Simulation summary

TiVSi<sub>4</sub> (P2/c, no. 13), -1% strain applied along the [100] axis by r²SCAN -> atomic volume 13 A^3/atom
In<sub>3</sub>GaSe<sub>4</sub> (P3m1, no. 156), under biaxial strain of +1% in the (0001) plane by rev-vdW-DF2 -> atomic volume 29 A^3/atom